First-principles data

InScZnO$_{4}$ (space group R3m, no. 160) was studied in hybrid DFT (HSE06), where its theoretical band gap equals 3.47 eV.

LaCo$_{2}$B$_{2}$ (space group I4/mmm, no. 139) (+1.6% biaxial strain parallel to (001)) was studied in DFT (LDA), where its volume equals 12.9 Å³/atom.